DFT results

Crystal & System & Functional & Remark & Result \\
\hline
P replacing Cu at the metastable variant of the coincidence interface between θ-CuAl$_2$(001) with Al termination and WC-type TaN(0001) with N termination & one solute per 1.08 nm² of interface, lattice-matched at 3:15 surface cells with a 15° twist, mismatch strain of 0.1% and -3.7% taken up by TaN & RPBE & not checked against measurements; an idealized interface, with no sites tried inside the TaN; the clean interface may be only metastable; a lower structure may exist & lowest segregation energy, referenced to a substitutional site in bulk CuAl$_2$ (negative values favour segregation) -0.90 eV \\
Ru substitutional for Cu at the θ-CuAl$_2$ (211) twin boundary & segregation site: most open Cu, boundary area per solute atom = 0.74 nm² & DFT (r2SCAN) & not checked against measurements & segregation energy relative to a substitutional site in bulk CuAl$_2$ (negative = favorable segregation) -0.35 eV \\
Zn substituting for Al at the coincidence interface of Al-terminated θ-CuAl2(001) with two sheets of graphene & a single solute atom per 1.08 nm², 3:20 in-plane cell ratio, misoriented by 15°, graphene strained 3.5%/-0.4% & r2SCAN+rVV10 & not checked against measurements; an idealized interface, with no sites tried inside the graphene & lowest segregation energy, referenced to a substitutional site in bulk CuAl$_2$ (negative values favour segregation) -0.20 eV \\
Ru-for-Al substitution at the coincidence-site-lattice interface of θ-CuAl$_2$(001) (Al-terminated) and α-quartz SiO$_2$(0001) (O-terminated) & solute on an Al site 1.7 Å from the interface, one per 1.08 nm², 3:5 cell match, 15° rotation, SiO$_2$ strain 3.5% and -0.4% & DFT (r2SCAN) & not checked against measurements; an idealized interface, with no sites tried inside the SiO2; the partner has distorted; a lower, rearranged form isn't counted; may depend strongly on the coverage; the solute relaxes over 1 Å off that site & segregation energy relative to a substitutional site in bulk CuAl$_2$ (negative = favorable segregation) -0.37 eV \\